Computed values

Q: What does HSE06 give for a beryllium dopant on a gallium site neighboring a gallium vacancy in zinc-blende GaAs (remark: Be_Ga–v_Ga(0) can rearrange into a lower defect; the host may rearrange around Be_Ga–v_Ga(0); Be_Ga–v_Ga can rearrange into a lower defect; shallow levels aren't counted)?
A: The highest charge state in which the defect is stable is 0 e.

Task: estimate the r2SCAN result for a hafnium dopant on a silicon site neighboring an oxygen dopant on a nitrogen site in β-Si3N4 (P63/m) (remark: the host may rearrange around Hf_Si–O_N(-1); the host may rearrange around O_N(-1)).
Answer: binding energy (> 0 is attractive) for Hf(Si)× + O(N)′ -> (Hf(Si)-O(N))′ 1.00 eV

Q: What does r²SCAN+rVV10 give for BaCaRhGa (R3m)?
A: The atomic volume is 32 Å³ per atom.

Q: What does r2SCAN give for hole self-trapping in Bi3InO6 (R-3)?
A: The self-trapping energy EST is 0.47 eV, the trap level above the valence band edge is 1.16 eV, the strain energy of the distorted lattice is 0.69 eV and the hopping activation energy Ea is 0.11 eV.

Task: estimate the r²SCAN with HSE06 band edges result for interstitial copper in Zn3O(SO4)2 (P21/m).
Answer: (+2/+1) charge transition level above the VBM 2.01 eV, (+2/+1) charge transition level below the CBM 3.61 eV, (+1/-1) charge transition level above the VBM 4.25 eV and (+1/-1) charge transition level below the CBM 1.36 eV

Task: estimate the r²SCAN+rVV10 result for the Sr2Ca3Sb4(0 1 0) surface (P21/c) (outermost layer Sr, subsurface Ca).
Answer: outward shift δz of outer Sr atoms with respect to mid-slab -0.29 Å

Q: What does HSE06 give for the (112) surface of Bi14MoO24 (P1) (ending in BiO over Bi2O2 and BiO3, from the bulk band edges)?
A: The CBM depth below vacuum is 2.0 eV.

Q: What does r²SCAN+rVV10 give for a substitutionally disordered alloy of Ru0.133Ga0.867Sb (F-43m)?
A: The mean first-shell distance R for Ga–Sb pairs is 2.65 Å and the mean first-shell distance R for Ru–Sb pairs is 2.53 Å.

Q: What does r²SCAN+rVV10 give for the (010) surface of Hg4TeSe3 (Pmn21) (ending in HgTe over HgSe)?
A: The half the trace of the surface stress tensor (tensile positive) is 0.5 N/m.

Q: What does r2SCAN give for the RhSn4(10-11) surface (P3121) (outermost layer Sn, subsurface 2 Sn and, on the other side, outermost layer 4 Sn, subsurface Sn)?
A: The mean surface excess energy per unit area is 0.66 J/m^2 and the half the trace of the mean surface stress tensor (tensile positive) is 1.1 N/m.

Q: What does r2SCAN give for the BaZn3(BO3)2F2(0001) surface (P-3) (outermost layer F, subsurface Ba, from the bulk band edges)?
A: The valence band maximum below the vacuum level is 5.6 eV.

Task: estimate the HSE06 result for the pyrite-type RuSe2(1 0 0) surface (outermost layer Se, subsurface Ru, from the bulk band edges).
Answer: CBM depth below vacuum 4.6 eV

Task: estimate the r2SCAN result for the Sc3Sb2Se(0 1 1) surface (Immm) (outermost layer half a plane of Se, subsurface Sc).
Answer: specific surface energy 0.8 J/m^2

Q: What does r2SCAN give for the Zr6SiSb2(0001) surface (P-62m) (outermost layer Zr3Si, subsurface Zr3Sb2)?
A: The work function φ is 3.1 eV.

Q: What does r²SCAN with HSE06 band edges give for interstitial hydrogen in skutterudite IrAs3?
A: The number of unpaired electrons (q = 0) is 1 and the number of unpaired electrons (q = -1) is 0.00.

Q: What does r²SCAN with HSE06 band edges give for a zirconium dopant on an yttrium site in Y3CuO6 (P-1) (lattice site 1a (0 0 0), host decomposition products as atomic reservoirs) (remark: further charges may be stable)?
A: The E_form (EF at midgap) is 0.07 eV.